Calculated properties

## H interstitial near the amorphous Al2O3/amorphous InGa3Zn2O8 interface, 1.4 Å into the amorphous InGa3Zn2O8 from interface 2, bonded to 1 O at charge +1, bonded to 2 Ga at charge -1
HISS results
remark: one site in one model; shallow levels aren't counted
q for E_VBM ≤ E_F ≤ E_CBM in a-InGa3Zn2O8: 1 e

## F interstitial near the amorphous HfO2/amorphous InGa3Zn2O8 interface, 0.1 Å into the amorphous HfO2 from interface 1, bonded to 1 Hf + 1 Zn at charge +1, bonded to 2 Hf + 1 Zn at charge -1
r²SCAN results
remark: one site in one model; shallow levels aren't counted
q for E_VBM ≤ E_F ≤ E_CBM in a-InGa3Zn2O8: -1 e